(101)-oriented alpha-cristobalite SiO2 with 4.9 Q3 Si-OH surface sites per nm², gain peak (mostly the umbrella of CH3 bonded to C) in the infrared difference spectrum (after less before, reacting groups only, field normal to the surface, 20 cm-1 line width) of the step O-H* + SiMe3(NEt2) → O-SiMe2(NEt2)* + CH4, 1.6 nm² cell / r2SCAN+rVV10 (remark: not checked against measurements; the product may have lower forms) / IR intensity gain per cell, expressed as a single line of equal peak height: 21 km/mol
the reaction Ti(CH3)* → Ti(CH2)* + H* on Si/Ti-terminated Ti5Si3(0001) / r2SCAN+rVV10//rev-vdW-DF2 (remark: this method puts whole depositions too far uphill; run without spin, with rev-vdW-DF2's change with spin added; the program warned about an electronic state) / energy change of the surface reaction, each species adsorbed on its own: -0.97 eV
Si(100)(2×1) with 0.5 ML OH and 0.5 ML H paired on each dimer, with OH confined to one side of the row, C atom (in a molecule with no bond to the surface; bonded to H, C and N; one of 2 alike) of intact adsorbed 1,3-dimethylimidazol-2-ylidene, coverage 0.85 per nm² / HSE06 ΔSCF on r2SCAN+rVV10 geometries (remark: the surface is metastable, as it has a lower form; at best metastable, as a reacted form is lower) / binding energy Eb of the carbon 1s level with respect to the vacuum level of the surface without adsorbates (calibrated to one measured line): 291.29 eV
Ga-Zn-O in the amorphous phase (Ga:Zn at. ratio 1:1), Ga atom (bonded to 4 O; 3.85 Å from the defect) at interstitial H (charge -1; as a hydroxyl; nearest metals Zn at 2.4 Å, Zn at 2.5 Å, Ga at 2.6 Å, Zn at 2.7 Å and Ga at 2.9 Å) / r2SCAN (remark: not checked against measurements; a learned potential made the glass; metals trap two of the electrons; without the cell's charged background, about 0.2 eV higher per unit of positive charge; with the core hole its sign may differ) / initial-state Ga 1s binding energy relative to the average for gallium in the defect-free film: 0.37 eV / defect-induced initial-state shift in the Ga 1s binding energy of the same atom: -0.05 eV